{"compound": "BaCu2Si", "space_group": "R-3m", "method": "HISS", "density of states within about 0.4 eV of the Fermi energy [states/eV per atom]": 0.297}
{"compound": "Ca2RhPdSn4", "space_group": "Amm2, no. 38", "system": "neutral calcium on the rhodium site, simulation box of 32 atoms", "method": "r²SCAN", "density of states within about 0.4 eV of the Fermi energy [states/eV per atom]": 0.384}
{"compound": "WMoCrC3", "space_group": "Amm2, no. 38", "method": "HSE", "volume per atom [A^3/atom]": 9.5}
{"compound": "Ga5AlN6", "space_group": "C222", "system": "neutral Ga vacancy (site 1 of 3), 24-atom cell, from the pure elements", "method": "GGA-PBEsol", "remark": "doubtful: the cell, or its vacuum, may be too small for this result", "energy of formation [eV]": 6.78}
{"compound": "CuMnBiSe3", "space_group": "P21/m, no. 11", "system": "(010) slab, thickness t = 3.9 Å", "method": "r2SCAN+rVV10", "remark": "not the ground state; doubtful: it includes the strain energy of another functional's geometry", "surface energy [J/m²]": 0.35}
{"compound": "MoNi5", "space_group": "F-43m, no. 216", "system": "titanium-on-molybdenum substitution, 1/4 substitution", "method": "GGA-PBEsol", "density of states within about 0.4 eV of the Fermi energy [states/eV per atom]": 0.957}
{"compound": "Ti2W3N5", "space_group": "P-6m2, no. 187", "system": "carbon-on-nitrogen substitution (site 2 of 3), 1/20 substitution", "method": "r²SCAN", "energy of substitution [eV]": 0.95}
{"compound": "Cu7Si", "space_group": "Fm-3m, no. 225", "system": "neutral missing copper atom (next to 12 Cu), in the silicon-rich limit, using a cell of 32 atoms", "method": "MS1", "remark": "doubtful: it includes the strain energy of another functional's geometry", "energy of formation [eV]": 0.80}
{"compound": "Ca4Ag4BiSb3", "space_group": "Pm, no. 6", "method": "PBEsol0", "mixing energy relative to CaAgSb and CaAgBi in the Pnma structure [meV/atom]": 1.122}
{"compound": "Ga3Al2P2Sb3", "space_group": "R3m", "system": "(11-20) surface, 6.2 Å film", "method": "DFT-LDA", "ionisation energy [eV]": 5.20}
{"compound": "Sc2FeCo3", "space_group": "P63/mmc", "method": "r²SCAN", "density of states within about 0.4 eV of the Fermi energy [states/eV per atom]": 0.792, "electron spin polarization in an energy window around E_F [%]": -45.06, "maximum local spin moment [μ_B]": 2.745}
{"compound": "ScAgSn", "space_group": "P63mc, no. 186", "system": "indium-on-tin substitution, 1/12 substitution", "method": "GGA-PBEsol", "density of states within about 0.4 eV of the Fermi energy [states/eV per atom]": 0.308}
{"compound": "TiTaCN", "space_group": "R3m", "system": "O substituting for C, 1 in 7", "method": "MACE-MPA-0 (machine-learned potential)", "energy of substitution [eV]": -2.44}
{"compound": "Ta6Nb", "space_group": "R-3, no. 148", "system": "(10-10) slab, thickness t = 10.6 Å", "method": "vdW-DF", "E_vac − E_F [eV]": 4.00}
{"compound": "VMo4GeSi2", "space_group": "I4/mcm, no. 140", "system": "(101) slab, thickness t = 10.8 Å", "method": "HSE", "density of states within about 0.2 eV of the Fermi energy [states/eV per atom]": 0.553}
{"compound": "In2Al2P3As", "space_group": "P3m1, no. 156", "system": "(11-20) slab, thickness t = 10.1 Å", "method": "HSE", "surface energy [J/m²]": 0.66}
{"compound": "Ta3MoC4", "space_group": "Pm-3m, no. 221", "method": "r²SCAN", "mass density [g/cm³]": 12.99, "mean nearest-neighbour distance [Å]": 2.222, "a [Å]": 4.444, "Ta–neighbour distance averaged over the 6 closest atoms [Å]": 2.222, "Mo–neighbour distance averaged over the 6 closest atoms [Å]": 2.222}
{"compound": "Ca2IrRhGa", "space_group": "C2, no. 5", "method": "r²SCAN", "density of states within about 0.4 eV of the Fermi energy [states/eV per atom]": 0.430, "Hill-averaged shear modulus G_H [GPa]": 39.54, "Hill Young's modulus E_H [GPa]": 103.9, "VRH Poisson's ratio": 0.314, "polycrystalline longitudinal elastic wave velocity v_l [km/s]": 4.475, "transverse elastic wave velocity in the polycrystal [km/s]": 2.332}
{"compound": "iron distannide", "space_group": "Fmmm, no. 69", "method": "r2SCAN+rVV10", "density of states within about 0.4 eV of the Fermi energy [states/eV per atom]": 0.407, "maximum local spin moment [μ_B]": 2.514, "experimental value": "FeSn2 (C16 (CuAl2 type), I4/mcm): ordered moment = 1.64 μB (for Fe, 5 K)"}
{"compound": "Ga4Al4Te3SeS4", "space_group": "P3m1, no. 156", "method": "r2SCAN+D3(BJ)", "remark": "doubtful", "harmonic average of the effective mass of holes over crystal directions [m₀]": 0.282}
{"compound": "K5CuSb2", "space_group": "R-3m, no. 166", "system": "nickel-on-copper substitution, 1/4 substitution", "method": "GGA-PBEsol", "energy of substitution [eV]": 0.77}
{"compound": "NbRu2Fe", "space_group": "P4/mmm", "system": "(110) surface, 6.6 Å film", "method": "optB86b-vdW+SOC", "E_vac − E_F [eV]": 4.81}
{"compound": "CoPd3", "space_group": "I4/mmm", "system": "(100) surface, 3.8 Å film", "method": "GGA-PBEsol", "mean nearest-neighbour distance [Å]": 2.511, "film thickness t from the outermost nuclear positions [Å]": 2.417, "shortest interatomic distance [Å]": 2.477}
{"compound": "VNi2Si3", "space_group": "R3m, no. 160", "system": "neutral silicon on the nickel site (next to 5 Si and 3 V), simulation box of 24 atoms", "method": "r²SCAN", "density of states within about 0.4 eV of the Fermi energy [states/eV per atom]": 0.516}